Crystal	Theory	Remark	Energy of the proposed path's top above the separately adsorbed reactants [eV]
reaction CH₃OH* + Cl* → CH₃O* + HCl* on the Mo(110) surface	optB88-vdW//rev-vdW-DF2	the same calculation in rev-vdW-DF2 missed its lab check; probably too high; no saddle, and the path may rise further	1.26
N₂H₄* + Cl* → NH₂NH* + HCl* on the Mo/N-terminated β-Mo₂N(001) surface	optB88-vdW//rev-vdW-DF2	the same calculation in rev-vdW-DF2 missed its lab check; a lower minimum lies just before the saddle; no saddle, and the path may rise further	1.50
surface reaction RuCl₂(CO)₃(ads) + AlH₃(ads) → RuCl(CO)₃(ads) + AlH₃Cl(ads) on Al-terminated RuAl(100)	RPBE//rev-vdW-DF2	no saddle, as the path falls straight to the products	0.38
reaction RhCl₃* + Al* → RhCl₂* + AlCl* on the Rh(111) surface	optB88-vdW//rev-vdW-DF2	the same calculation in rev-vdW-DF2 missed its lab check; no saddle, as the path falls straight to the products; the top lies below the separated reactants or products	-0.03
Al(C₂H₅)₃* + IrCl(CO)₃* -> Al(C₂H₅)₃Cl* + Ir(CO)₃* on Al/Ir-terminated IrAl (110)	optB88-vdW//rev-vdW-DF2	the same calculation in rev-vdW-DF2 missed its lab check; a bond is so stretched that an adsorbate may be little more than its pieces; the barrier may be far too high, as the path may not begin at the reactant's lowest pose; no saddle was found on the path	0.53
the reaction TiCl2* + H* → TiCl* + HCl* on Si-terminated TiSi(210) (axes b < c < a)	rev-vdW-DF2	this method missed its lab check; a stray imaginary mode, so a lower structure may lie near; no saddle was found on the path	2.61
AlH(CH₃)₂Cl(ads) + TiCl₃(ads) → Al(CH₃)₂Cl(ads) + TiHCl₃(ads) on Al-terminated γ-TiAl(110)	RPBE//rev-vdW-DF2	a bond is so stretched that an adsorbate may be little more than its pieces; may include the slab's own magnetism; the barrier may be far too high, as the path may not begin at the reactant's lowest pose; the path may not begin at the reactant's pose; no saddle, as the path falls straight to the products	0.55
step AlI(ad) + H(ad) → HI(ad) + Al(ad) on the Cu (111) facet	rev-vdW-DF2	this method missed its lab check; no saddle, and the path may rise further; the top lies below the separated reactants or products	1.76
WBr* + H* → W* + HBr* step on the Si-terminated (112) facet of tetragonal WSi₂	rev-vdW-DF2	this method missed its lab check; no saddle was found on the path	2.86
step in which adsorbed Ti(NH₂)I and adsorbed H react to give adsorbed Ti(NH₂) and adsorbed HI on N/Ti-terminated TiN(100)	r2SCAN+rVV10//rev-vdW-DF2	the same calculation in rev-vdW-DF2 missed its lab check; no saddle, and the path may rise further; the top lies below the separated reactants or products	2.62
Al(CH₃)₂Cl* + RhF₆* -> Al(CH₃)₂ClF* + RhF₅* on Al/Rh-terminated RhAl (110)	rev-vdW-DF2	this method missed its lab check; no saddle, as the path falls straight to the products; further bonds break past the saddle; the top lies below the separated reactants or products	-1.29